Calculated properties

Within r2SCAN on r2SCAN+rVV10 geometries, a surface Hf atom (bonded to 4 F and 4 O; 2.2 Å below the adsorbate-free surface's top heavy atom) beside intact adsorbed EtSH on fluorinated monoclinic HfO2(-111), with 18.3 F per nm² (coverage 0.76 per nm²) (remark: the surface is metastable, as it has a lower form; a bond of the surface opens) is found to have a Bader charge on Hf in the ground state of 2.73 e and a Hf Bader charge (core-hole state, incl. hole charge) of 2.92 e.